Computed values

a mean-field microkinetic model on rev-vdW-DF2 (worse than guessing on published processes) gives thermally driven Ir ALD on the (111) face of iridium with Ir[MeC(NMe)2](CO)$_{2}$, O$_{2}$ and CH$_{3}$OH dosed in that order (doses: 10 Pa for 2 s then 100 Pa for 10 s then 100 Pa for 10 s, with 5 s purges, Me-amd: N,N'-dimethylacetamidinate) (remark: this model missed its lab check; the model has no sink for the precursor's carbon, so any that stays limits growth; by-products leave only because the model's crowding weakens their binding; unlimited, CVD-like growth from an endless supply of gas, with solid C favoured; the outcome rests on a by-product's vapour pressure, which is very unsure) a net Ir growth per cycle (400 °C) of 160 atoms/nm².